First-principles data

## Mg2Cd3S2Se3 [Cm], (010) surface, 6.3 Å film
DFT (r2SCAN) results
ionization energy: 6.16 eV